Computed values

LAK predicts that SrMg5P4 [I-4m2] has a magnetic moment of 0.00 μB/atom. DFT (r2SCAN) predicts that La5Tl3 [I4/mcm, #140] has a magnetic moment of 0.14 μB/atom. DFT (r2SCAN) predicts that CoGeNi [P63/mmc, #194] has a magnetic moment of 0.00 μB/atom. DFT (r2SCAN) predicts that Ge6Mn6Tm [P6/mmm, #191] (remark: 4f moments left out) has a magnetic moment of 0.00 μB/atom.